First-principles data

[transition-state theory on HSE06-D3(BJ)//r²SCAN+rVV10] silicon (100) surface, 2×1 dimer reconstruction, with one hydrogen atom on each dimer atom, reaction aniline → NHPh* + H* (by N-H scission, opening one of the surface's Si-Si bonds), surface cell area 1.18 nm², p = 10 Pa (remark: r2SCAN+rVV10 missed its lab check on sticking probabilities; the saddle covers only part of the step): Arrhenius activation energy of the reaction from the adsorbed state at 250 °C = 1.02 eV, log10(k/s⁻¹) from the adsorbed state at 250 °C = 1.4, log10 of the rate constant of the reverse reaction in s⁻¹ at 250 °C = 0.2, base-10 logarithm of the per-site forward rate in s⁻¹ at 250 °C, assuming no reverse reaction = -6.8
[DFT (PBEsol)] 3C-silicon carbide [#216], vanadium on the carbon site, q = +3, V displaced from the lattice site on relaxation, similar to a vacancy–interstitial complex: vanadium–carbon separation (3 closest C atoms neighbouring V or its initial position) = 1.99 angstrom, V–C stretching force constant for the 3 nearest C atoms among the neighbors of V and of its initial site = 10.0 eV/Å², vanadium–silicon separation (3 closest Si atoms neighbouring V or its initial position) = 2.27 angstrom, V–Si stretching force constant for the 3 nearest Si atoms among the neighbors of V and of its initial site = 12.8 eV/Å², d(V–Si) for the 4th–6th nearest Si atoms among those neighbouring V or its original site = 2.49 angstrom, V–Si bond-stretching force constant (4th to 6th closest Si atoms among the neighbours of V and of its original site) = 7.2 eV/Å²
[r²SCAN + T-matrix and Boltzmann transport] cubic gallium arsenide, magnesium on the gallium site, -1 charge state, 1 × 10²⁰ defects per cm³, excluding phonon scattering by free carriers (remark: this method missed its lab check on dopants that give free carriers): lattice thermal conductivity at 300 K with defect scattering from the mass difference only = 37.0 W/(m·K)
[CCSD(T)//ωB97X-D3(BJ)] gas-phase reaction H2O + cyclo[OSiH2OSiH2OSiH2OSiH2] → HOSiH2OSiH2OSiH2OSiH2OH, second reactant: a molecular model of a siloxane ring of four Si; surface modeled: silica (remark: not checked against measurements): 298 K activation enthalpy for the singlet channel measured from the separated-reactant asymptote = 113.4 kJ mol⁻¹
[DD-r²SCAN] m-hafnia, silver on the hafnium site, global-minimum configuration found for each charge state (remark: not checked against measurements): (−2/−3) defect level above the top of the valence band = 3.47 eV, pressure derivative of the (-2/-3) level position above the valence-band maximum = 39 meV/GPa, rate of change with pressure of EC − ET for the (-2/-3) level = -32 meV/GPa
[hybrid DFT (HSE06)] O on Cl's site in free-standing monolayer ZrNCl (β) (remark: one charge is never the lowest in HSE06 (negative U); such values missed their lab check): (+1/0) defect level above the top of the valence band = 1.34 eV, (+1/0) defect level below the bottom of the conduction band = 1.55 eV, vacuum-referenced (+1/0) charge transition level = -6.09 eV, (0/−1) defect level above the top of the valence band = 0.39 eV, (0/−1) defect level below the bottom of the conduction band = 2.50 eV, vacuum-referenced (0/-1) charge transition level = -7.04 eV
[rev-vdW-DF2] NH2 adsorbed on the Ru(0001) surface: total net Bader charge summed over the adsorbate atoms = -0.33 e, work function shift on adsorption at 1 adsorbate per 1.02 nm² = -0.45 eV, ω_max of the adsorbate (harmonic) = 3406 cm⁻¹
[LDA on r²SCAN+rVV10 geometries] slab model of the tetragonal ZrO2 (110) surface (P42/nmc, free-standing, 6 cation layers), 2 oxygen per 26 Å² of each face exchanged for 2 fluorine apiece, indices for lattice parameters 3.6, 3.6 and 5.2 Å (remark: not checked against measurements): total energy of the corresponding bulk phase relative to the bulk m-phase (P21/c) = 54.7 meV per cation
[PBEsol ΔSCF on r²SCAN+rVV10 geometries] bare RuAl(110), C atom (bonded to 2 Ru and 2 Al of the surface) of reacted CF (split into C (on Al and Ru) and F (on Al and Ru)), coverage 1.00 per nm² (remark: its lab check passed, but had no case like this; other products may be lower): C 1s core-electron binding energy (CEBE) from EF on a scale anchored to one measured line = 283.58 eV
[RPBE on r²SCAN geometries] molybdenum disilicide [#139], substitutional Se on the Si site at a stacking fault on the (110) plane, R = 1/4[1-11] (remark: not checked against measurements): segregation energy at the site closest to the fault plane (negative = bound) = 0.477 eV, E_seg at the most stable site near the fault, negative for binding = 0.057 eV
[r²SCAN+rVV10] Cu self-adatom on Cu(111) in the presence of 0.25 ML I (remark: the added element's arrangement is assumed): nearest-neighbor Cu distance at the lowest-energy site = 2.49 angstrom, vertical adatom height in the most favourable adsorption site, referenced to the clean surface's outermost atom = -0.26 angstrom, Bader charge q in the most favorable site = 0.32 e, magnitude of the adatom's Hirshfeld magnetic moment (spin only) at the lowest-energy site = 0.00 μB
[ωB97X-D3(BJ)] gaseous HfCl2(NMe2)2⁺, doublet, cation of: dichlorobis(dimethylamido)hafnium: θ_N-Hf-N = 94 °
[DFT-LDA] t-ZrO2:Al (P42/nmc) with 6.25% Al on the cation sublattice and 1.56% charge-compensating V_O on the O sublattice, zero pressure, one Zr30Al2O63 SQS (remark: not checked against measurements): shortest pseudocubic lattice parameter = 5.014 angstrom, intermediate axis length of the pseudocubic unit cell = 5.018 angstrom, longest pseudocubic lattice parameter = 5.096 angstrom
[ωB97M-V/SMD//B3LYP-D4] Si–Si bond-breaking reaction between water and SiH2(OH)-Si(SiH3)(GeH3)2 (a cluster representing SiGe) under aqueous conditions, extra explicit H2O: 3, medium: pure water, mechanism: direct with no adduct (remark: this method missed its lab check): contribution of the gas-phase electronic energy to Δ‡G at T = 25 °C = 54.6 kJ mol⁻¹, implicit solvation contribution to the free energy barrier at 25 °C = -25.0 kJ mol⁻¹, contribution of the zero-point energy change to the free energy of activation at 25 °C = 4.1 kJ mol⁻¹, ΔH_therm contribution to ΔG‡(25 °C) = -4.2 kJ mol⁻¹, entropic barrier −TΔS‡ at 25 °C = 53.6 kJ mol⁻¹
[rev-vdW-DF2//r²SCAN+rVV10] bare SnO2 rutile (110), etch step CH3Cl(g) → CH3 (on 1 O) + Cl (on 1 Sn) (CH3Cl breaking its C-Cl bond), 1.29 nm² surface cell (remark: not checked against measurements; sensitive to the slab's thickness): E_ads of the reactant (negative if bound) = -0.85 eV, energy change on forming the product from the separated reactants = -1.87 eV
[rev-vdW-DF2] reaction Nb(N(CH3)2)5(g) + 2 SiH4(g) → NbSi2(s) + 5 HCN(g) + 13/2 H2(g) + 5 CH4(g) (remark: this method missed its lab check, putting depositions too far uphill): electronic contribution to the reaction energy = 5.05 eV, ΔrG at 200 °C, pi = 1 bar for every gas = -5.27 eV, ΔrG at 300 °C, pi = 1 bar for every gas = -7.13 eV, ΔrG at 400 °C, pi = 1 bar for every gas = -9.00 eV
[HSE06-D3(BJ)//r²SCAN+rVV10] amorphous MoO3 with 4.1 OH per nm² (a model of molybdenum's native oxide), RuO4 adsorbed, 1.46 nm² cell (remark: not checked against measurements; one patch of a glass that a learned potential made): molecular ΔE_ads (negative for binding) = -0.42 eV
[RPBE + harmonic transition-state theory on rescaled rev-vdW-DF2 geometries and vibrations] outward migration of oxygen at the Al/Sc-terminated (111) surface of Al3Sc, oxygen overlayer of 4.6 atoms/nm² (4 per cell), most loosely bound atom migrating from its most stable interstitial site in the top 2.15 Å to its most stable adsorption site, others left adsorbed (remark: not checked against measurements): log₁₀(k/s⁻¹) at 200 °C = 12.2, log₁₀(k/s⁻¹) at 300 °C = 12.3, log₁₀(k/s⁻¹) at 400 °C = 12.4
[optB88-vdW//rev-vdW-DF2] acac adsorbed on Sc/Si-terminated ScSi(010) (axes c < a < b), acac: acetylacetonate (remark: the same calculation in rev-vdW-DF2 missed its lab check; the program warned about an electronic state): formation energy taking CH4(g), H2O(g) and H2(g) as reference states = 1.87 eV
[HSE06 on r²SCAN geometries] amorphous InGaZnO4 cooled from the melt at 3 K/ps, H atom (neighbours Zn at 1.69 Å (which has 4 O), Ga at 2.10 Å (4 O); nearest O at 2.20 and 2.25 Å) with the most spin in its sphere at interstitial H (charge 0; as H on metal; nearest metals Zn at 1.7 Å, Ga at 2.1 Å, Zn at 2.8 Å, Ga at 3.2 Å and In at 3.4 Å) (remark: a learned potential made the glass; this form is never the stable one in HSE06): isotropic hyperfine constant A_iso of ¹H = 965 MHz, ¹H A-tensor principal value (smallest by absolute value) = 962 MHz, ¹H A-tensor principal value (middle by absolute value) = 966 MHz, strongest principal hyperfine coupling to the hydrogen-1 nucleus = 969 MHz
[DFT (r2SCAN)] Ir3Ta [#221], 1/2[1-10](111) slip, interlayer distance across the slip plane: 2.25 Å (remark: not checked against measurements): unstable stacking fault energy γ_usf with relaxation only normal to the slip plane = 1854 mJ/m², u_max/u_slip on the γ-line, with relaxation only perpendicular to the slip plane = 0.53, ideal shear strength (atoms relaxed only normal to the slip plane) = 21.25 GPa, generalised stacking fault energy at complete slip, with relaxation restricted to the normal direction = 905 mJ/m²
[RPBE//rev-vdW-DF2] MoF2* → MoF* + F* on Mo(111): activation barrier relative to the adsorbed reactant = 0.21 eV
[ωB97M-V/SMD//B3LYP-D4] H3PO4-assisted Si(NHSiH3)3-NH2 + H2O reaction (aqueous Si–N cleavage, silicon nitride cluster model), with 3 extra explicit water molecules and 1 M etchant, via an associative route (remark: this method missed its lab check): electronic energy of the entrance-channel complex relative to the separated-reactant asymptote = -79.5 kJ mol⁻¹, electronic energy of the first transition state (Si-O bond formation) relative to the separated reactants = -54.9 kJ mol⁻¹, ΔE_elec of the first intermediate (adduct) vs. separated reactants = -98.2 kJ mol⁻¹, electronic energy of TS2 (2 H transfers) relative to the separated reactants = -73.1 kJ mol⁻¹, Eel(INT2, adduct) − Eel(separated reactants) = -115.2 kJ mol⁻¹, electronic energy of the third transition state (formation of the Si–O bond) with respect to the isolated reactants = -65.4 kJ mol⁻¹
[DFT (PBEsol)] BaZnPb [#194], crystal structure from r2SCAN: (ρ₀λ)_a, constant mean free path = 68.8 ×10⁻¹⁶ Ω m², ρλ along the c axis at constant λ = 175 ×10⁻¹⁶ Ω m², ratio λ/⟨σ⟩ of mean free path to direction-averaged conductivity (constant λ) = 86.2 ×10⁻¹⁶ Ω m²